Computed values

- PdRhTe₃ in Cmc2₁, no. 36: r²SCAN electrons per atom (filled shells, Pd 4d) 9.3, band centre from the Fermi level (filled shells, Pd 4d) -3.26 eV, electrons per atom (filled shells, Rh 4d) 8.3, band centre from the Fermi level (filled shells, Rh 4d) -3.09 eV, electrons per atom (filled shells, Te 5s) 1.8, band centre from the Fermi level (filled shells, Te 5s) -12.16 eV
- Pd₆Cu₂Au in Fmmm, no. 69: r²SCAN electrons per atom (filled shells, Pd 4d) 9.4, band centre from the Fermi level (filled shells, Pd 4d) -2.40 eV, electrons per atom (filled shells, Cu 3d) 9.8, band centre from the Fermi level (filled shells, Cu 3d) -1.96 eV, electrons per atom (filled shells, Au 5d) 9.7, band centre from the Fermi level (filled shells, Au 5d) -4.32 eV
- Zr₆RhSe₂ in P-62m, no. 189: r²SCAN electrons per atom (filled shells, Zr 4d) 3.1, band centre from the Fermi level (filled shells, Zr 4d) -1.95 eV, electrons per atom (filled shells, Rh 4d) 8.2, band centre from the Fermi level (filled shells, Rh 4d) -3.45 eV, electrons per atom (filled shells, Se 4p) 4.4, band centre from the Fermi level (filled shells, Se 4p) -5.59 eV
- C₁₂H₁₈CdN₂O₆ in C2/c, no. 15: r²SCAN+rVV10 electrons per atom (filled shells, C 2p) 2.7, band centre from the valence band top (filled shells, C 2p) -4.53 eV, electrons per atom (filled shells, O 2p) 4.7, band centre from the valence band top (filled shells, O 2p) -3.50 eV
- Rb₂BaP₄O₁₂ in I-4, no. 82: r²SCAN electrons per atom (filled shells, O 2p) 5.1, band centre from the valence band top (filled shells, O 2p) -2.22 eV
- LaNiRhGa2 in P4/nmm: r²SCAN electrons per atom (filled shells, Rh 4d) 8.4, band centre from the Fermi level (filled shells, Rh 4d) -2.51 eV, electrons per atom (filled shells, Ga 4s) 1.2, band centre from the Fermi level (filled shells, Ga 4s) -6.59 eV, electrons per atom (filled shells, Ga 4p) 2.2, band centre from the Fermi level (filled shells, Ga 4p) -2.77 eV
- NbPd₂Ge₃ in Pmc2₁, no. 26: r²SCAN electrons per atom (filled shells, Ge 4p) 2.6, band centre from the Fermi level (filled shells, Ge 4p) -3.29 eV
- Ta₃NbMoS₁₀ in R3m, no. 160: r²SCAN+rVV10 electrons per atom (filled shells, Ta 5d) 3.8, electrons per atom (filled shells, Nb 4d) 4.0, electrons per atom (filled shells, Mo 4d) 5.1, band centre from the Fermi level (filled shells, Mo 4d) -3.40 eV, electrons per atom (filled shells, S 3p) 4.4, band centre from the Fermi level (filled shells, S 3p) -3.37 eV
- Ce₅Mn₂B₆ in R-3m, no. 166: r²SCAN electrons per atom (filled shells, Ce 5d) 2.4, band centre from the Fermi level (filled shells, Ce 5d) -1.87 eV, electrons per atom (filled shells, Ce 4f) 1.1, band centre from the Fermi level (filled shells, Ce 4f) -0.54 eV, electrons per atom (filled shells, Mn 3d) 5.7, band centre from the Fermi level (filled shells, Mn 3d) -2.51 eV
- Ta₂Nb₅Ru in Pbam, no. 55: r²SCAN electrons per atom (filled shells, Ta 5d) 3.9, band centre from the Fermi level (filled shells, Ta 5d) -1.96 eV, electrons per atom (filled shells, Nb 4d) 4.2, band centre from the Fermi level (filled shells, Nb 4d) -1.84 eV, electrons per atom (filled shells, Ru 4d) 7.2, band centre from the Fermi level (filled shells, Ru 4d) -2.80 eV
- BaLaPd₄ in F-43m, no. 216: r²SCAN electrons per atom (filled shells, Ba 5p) 5.8, band centre from the Fermi level (filled shells, Ba 5p) -13.84 eV, electrons per atom (filled shells, La 5d) 2.3, band centre from the Fermi level (filled shells, La 5d) -2.86 eV, electrons per atom (filled shells, La 4f) 0.2, band centre from the Fermi level (filled shells, La 4f) -2.45 eV
- Bi₂InCrO₆ in P2₁/c, no. 14: r²SCAN+U electrons per atom (filled shells, Bi 6s) 1.8, band centre from the valence band top (filled shells, Bi 6s) -8.82 eV, electrons per atom (filled shells, Bi 6p) 1.3, band centre from the valence band top (filled shells, Bi 6p) -4.38 eV, electrons per atom (filled shells, In 5s) 0.5, band centre from the valence band top (filled shells, In 5s) -6.38 eV
- Cu₄Al₃ in R-3, no. 148: r²SCAN electrons per atom (filled shells, Cu 3d) 9.7, band centre from the Fermi level (filled shells, Cu 3d) -4.36 eV, electrons per atom (filled shells, Al 3p) 2.7, band centre from the Fermi level (filled shells, Al 3p) -4.74 eV
- Ta₃InC₂ in P6₃/mmc, no. 194: r²SCAN electrons per atom (filled shells, Ta 5d) 3.9, band centre from the Fermi level (filled shells, Ta 5d) -3.91 eV, electrons per atom (filled shells, In 5s) 1.0, band centre from the Fermi level (filled shells, In 5s) -6.46 eV, electrons per atom (filled shells, In 5p) 2.2, band centre from the Fermi level (filled shells, In 5p) -3.94 eV
- RbGeIO6 in P312: r²SCAN electrons per atom (filled shells, I 5p) 1.5, band centre from the valence band top (filled shells, I 5p) -5.55 eV, electrons per atom (filled shells, O 2p) 4.9, band centre from the valence band top (filled shells, O 2p) -1.91 eV
- C10H10O2S2 in P21: r²SCAN+rVV10 electrons per atom (filled shells, C 2p) 2.9, band centre from the valence band top (filled shells, C 2p) -4.73 eV, electrons per atom (filled shells, H 1s) 0.7, band centre from the valence band top (filled shells, H 1s) -5.44 eV, electrons per atom (filled shells, O 2p) 4.8, band centre from the valence band top (filled shells, O 2p) -3.49 eV